According to DFT (r2SCAN), YIrPdIn [No. 216] has a cell volume per atom of 18.7 A^3/atom.
At the r2SCAN+U level, BaMn(PO4)ClF [P21/c] shows a cell volume per atom of 14.9 A^3/atom.
At the DFT (r2SCAN) level, LaScS3 [No. 62] shows a cell volume per atom of 21.7 A^3/atom.
According to r2SCAN+rVV10, Fr3Ge2Cl7 [I4/mmm] has a cell volume per atom of 32.1 A^3/atom.
According to r2SCAN+U, Li2RaMnV2O8 [No. 147] has a cell volume per atom of 12.7 A^3/atom.
At the r2SCAN+rVV10 level, NpHAt2 [No. 160] shows a cell volume per atom of 29.9 A^3/atom.
At the DFT (r2SCAN) level, SrNi2Ga9 [No. 191] shows a cell volume per atom of 17.5 A^3/atom.
According to DFT (r2SCAN), BaCa6Mg6 [No. 71] has a cell volume per atom of 34.4 A^3/atom.
At the DFT (r2SCAN) level, LaCoH4 [No. 63] shows a cell volume per atom of 9.6 A^3/atom.
At the DFT (r2SCAN) level, V4W5Mo [No. 12] shows a cell volume per atom of 14.8 A^3/atom.
According to DFT (r2SCAN), BaTi4S8 [No. 166] has a cell volume per atom of 24.1 A^3/atom.
According to r2SCAN+rVV10, Sb3O4F [No. 9] has a cell volume per atom of 16.9 A^3/atom.
At the r2SCAN+rVV10 level, KHgBr [No. 129] shows a cell volume per atom of 34.0 A^3/atom.
According to DFT (r2SCAN), CaVAsO6 [No. 163] has a cell volume per atom of 11.7 A^3/atom.
At the DFT (r2SCAN) level, Cs2AuIF8 [No. 71] shows a cell volume per atom of 19.6 A^3/atom.
According to DFT (r2SCAN), Pd3PtIn2 [No. 65] has a cell volume per atom of 16.5 A^3/atom.
At the DFT (r2SCAN) level, YZrAs2 [P4/mmm] shows a cell volume per atom of 22.2 A^3/atom.
At the DFT (r2SCAN) level, MnNi12Si3 [No. 123] shows a cell volume per atom of 10.6 A^3/atom.
According to r2SCAN+rVV10, Rb4H2BrCl [P2/m] has a cell volume per atom of 32.1 A^3/atom.
At the DFT (r2SCAN) level, Pd3Cu2Au3 [No. 71] shows a cell volume per atom of 15.0 A^3/atom.
At the r2SCAN+rVV10 level, Ba2ScGaTe5 [No. 36] shows a cell volume per atom of 34.2 A^3/atom.
At the DFT (r2SCAN) level, Pd6GeBi [No. 123] shows a cell volume per atom of 16.0 A^3/atom.
According to r2SCAN+rVV10, Ca6Bi2P [No. 14] has a cell volume per atom of 33.3 A^3/atom.
According to DFT (r2SCAN), Ba2RhPdGe [No. 129] has a cell volume per atom of 29.4 A^3/atom.